compound & system & theory & remark & result \\
\hline
gas-phase reaction Zr(SiH3)4 → Zr(SiH3)3 + SiH3 & - & r2SCAN-D4//PBE0-D3(BJ) & not checked against measurements & ΔH$_{diss}$(298 K) of the bond 214.4 kJ/mol \\
gas-phase reaction NiBr2 → NiBr + Br & - & r2SCAN-D4//PBE0-D3(BJ) & - & ΔH$_{diss}$(298 K) of the bond 353.0 kJ/mol \\
gas-phase reaction TaCl4(SH) → TaCl4 + SH & - & ωB97M-V//PBE0-D3(BJ) & not checked against measurements & ΔH$_{diss}$(298 K) of the bond 265.0 kJ/mol; reaction Gibbs free energy at 298 K and 1 bar 218 kJ/mol; reaction Gibbs free energy at 500 K and 1 bar 186 kJ/mol; reaction Gibbs free energy at 700 K and 1 bar 155 kJ/mol \\
gas-phase reaction FeCpEt(CO)2 → FeEt(CO)2 + Cp & - & CCSD(T)//PBE0-D3(BJ) & not checked against measurements; a large T1 diagnostic & ΔH$_{diss}$(298 K) of the bond 370.5 kJ/mol \\
gas-phase reaction Mg(acac)2(thf) → Mg(acac)2 + THF & acac: acetylacetonato, thf: tetrahydrofuran & ωB97M-V//PBE0-D3(BJ) & not checked against measurements & ΔH$_{diss}$(298 K) of the bond 56.8 kJ/mol; reaction Gibbs free energy at 298 K and 1 bar 8 kJ/mol; reaction Gibbs free energy at 500 K and 1 bar -27 kJ/mol; reaction Gibbs free energy at 700 K and 1 bar -61 kJ/mol \\
gas-phase reaction GeH2Cl2 → GeH2Cl + Cl & - & CCSD(T)//PBE0-D3(BJ) & - & ΔH$_{diss}$(298 K) of the bond 395.6 kJ/mol \\
the gas-phase reaction SI → S + I & - & PBE0-D3(BJ) & not checked against measurements; spin-orbit coupling is treated only roughly & ΔH$_{diss}$(298 K) of the bond 228.6 kJ/mol; molar reaction entropy Δ_rS_m at 298 K and 1 bar 97 J/(mol K) \\
gas-phase reaction Cd(OtBu)2 → Cd(OtBu) + OtBu & - & CCSD(T)//PBE0-D3(BJ) & not checked against measurements & ΔH$_{diss}$(298 K) of the bond 302.5 kJ/mol \\
gas-phase reaction SiCl3(iPr-amd) → SiCl3 + iPr-amd & iPr-amd: N,N'-diisopropylacetamidinato & r2SCAN-D4//PBE0-D3(BJ) & not checked against measurements & ΔH$_{diss}$(298 K) of the bond 378.0 kJ/mol \\
gas-phase reaction Sn(OAc)2 → Sn(OAc) + OAc & - & r2SCAN-D4//PBE0-D3(BJ) & not checked against measurements & ΔH$_{diss}$(298 K) of the bond 378.3 kJ/mol \\
gas-phase reaction GaF3(AsH3) → GaF3 + AsH3 & - & r2SCAN-D4//PBE0-D3(BJ) & this method missed its lab check & ΔH$_{diss}$(298 K) of the bond 73.1 kJ/mol \\
gas-phase reaction Sn(iBu)Cl3 → SnCl3 + iBu & - & PBE0-D3(BJ) & - & ΔH$_{diss}$(298 K) of the bond 268.0 kJ/mol; molar reaction entropy Δ_rS_m at 298 K and 1 bar 189 J/(mol K) \\
gas-phase reaction InCl3(py) → InCl3 + pyridine & py: pyridine & ωB97M(2)//PBE0-D3(BJ) & this method missed its lab check & ΔH$_{diss}$(298 K) of the bond 140.0 kJ/mol \\
gas-phase reaction AlCl2(OMe) → AlCl(OMe) + Cl & - & CCSD(T)//PBE0-D3(BJ) & not checked against measurements & ΔH$_{diss}$(298 K) of the bond 485.9 kJ/mol \\
the gas-phase reaction Sc(guan)3 → Sc(guan)2 + guan & guan: N,N'-diisopropyl-2-dimethylamidoguanidinato & r2SCAN-D4//PBE0-D3(BJ) & not checked against measurements; the functionals disagree widely & ΔH$_{diss}$(298 K) of the bond 433.7 kJ/mol \\
gas-phase reaction Rh(EtCp)(C2H4)2 → Rh(EtCp)(C2H4) + C2H4 & - & ωB97M(2)//PBE0-D3(BJ) & not checked against measurements & ΔH$_{diss}$(298 K) of the bond 178.5 kJ/mol \\
gas-phase reaction ScCl2(NHMe) → ScCl2 + NHMe & - & r2SCAN-D4//PBE0-D3(BJ) & not checked against measurements & ΔH$_{diss}$(298 K) of the bond 382.5 kJ/mol \\
gas-phase reaction AlMe2(OH) → AlMe(OH) + Me & - & ωB97M(2)//PBE0-D3(BJ) & not checked against measurements & ΔH$_{diss}$(298 K) of the bond 349.4 kJ/mol \\
gas-phase reaction WO2I2 → WOI2 + O & - & CCSD(T)//PBE0-D3(BJ) & not checked against measurements & ΔH$_{diss}$(298 K) of the bond 675.4 kJ/mol \\
gas-phase reaction ZrCl3(NEtMe) → ZrCl3 + NEtMe & - & CCSD(T)//PBE0-D3(BJ) & not checked against measurements & ΔH$_{diss}$(298 K) of the bond 385.5 kJ/mol \\
gas-phase reaction ZnMe(dmae) → ZnMe + dmae & dmae: 2-dimethylaminoethoxo & CCSD(T)//PBE0-D3(BJ) & not checked against measurements & ΔH$_{diss}$(298 K) of the bond 444.0 kJ/mol \\
gas-phase reaction WOF4(NCMe) → WOF4 + MeCN & NCMe: acetonitrile & CCSD(T)//PBE0-D3(BJ) & - & ΔH$_{diss}$(298 K) of the bond 77.2 kJ/mol \\
gas-phase reaction Pd(Me-amd)2 → Pd(Me-amd) + Me-amd & Me-amd: N,N'-dimethylacetamidinato & CCSD(T)//PBE0-D3(BJ) & not checked against measurements; the program warned about an electronic state & ΔH$_{diss}$(298 K) of the bond 373.5 kJ/mol \\
the gas-phase reaction MoO2Cl2(C2H4) → MoO2Cl2 + C2H4 & - & ωB97M-V//PBE0-D3(BJ) & this method missed its lab check; a ligand is only loosely held & ΔH$_{diss}$(298 K) of the bond 10.5 kJ/mol; reaction Gibbs free energy at 298 K and 1 bar -24 kJ/mol; reaction Gibbs free energy at 500 K and 1 bar -50 kJ/mol; reaction Gibbs free energy at 700 K and 1 bar -76 kJ/mol \\